Simulation summary

B3 MgO
functional: PET-MAD-S 1.6 (machine-learned potential)
shear modulus (Hill average): 50.47 GPa
Young's modulus (Hill average): 133.1 GPa
elastic constant C11: 151.5 GPa
elastic constant C12: 107.9 GPa
elastic constant C44: 87.58 GPa
experimental value: MgO (rock salt, Fm-3m): shear modulus 130 GPa (293 K); MgO (rock-salt, Fm-3m): Young's modulus 300 GPa

YScTa2O8 (P1, triclinic)
functional: MACE-MPA-0 (machine-learned potential)
shear modulus (Hill average): 76.28 GPa
Young's modulus (Hill average): 199.6 GPa
highest zone-centre vibration of the computed cell: 778.6 cm⁻¹
energy of mixing from YTaO4 and ScTaO4 in the P21 structure: 7.038 meV/atom
Poisson's ratio (Hill average): 0.308
longitudinal speed of sound in a polycrystal: 6.136 km/s

NbAsP (C2/m, monoclinic)
functional: PET-OMAD-S (machine-learned potential)
shear modulus (Hill average): 87.36 GPa
Young's modulus (Hill average): 216.3 GPa
Poisson's ratio (Hill average): 0.238
longitudinal speed of sound in a polycrystal: 6.195 km/s
transverse speed of sound in a polycrystal: 3.632 km/s
elastic Debye temperature: 469.8 K

In3Al2AsP4 (Cm, monoclinic)
functional: GFN1-xTB (tight binding)
shear modulus (Hill average): 27.57 GPa
Young's modulus (Hill average): 72.55 GPa
highest zone-centre vibration of the computed cell: 424.5 cm⁻¹
Poisson's ratio (Hill average): 0.316
Vickers hardness (empirical estimate): 4.163 GPa
longitudinal speed of sound in a polycrystal: 4.982 km/s